When near-interfacial V_O defect with one N atom added, a-HfO$_{2}$ on a-In$_{2}$O$_{3}$ (5.4 Å into the amorphous HfO2 from interface 1) is calculated with TASK (remark: one site in one model; shallow levels aren't counted; the defect moves or rebonds away from this site; includes a wider rearrangement of the stack), the preferred charge state for a Fermi level at the valence band top of amorphous In$_{2}$O$_{3}$ is 4 e and the defect charge state with the Fermi level at the conduction band edge of amorphous In$_{2}$O$_{3}$ is -1 e.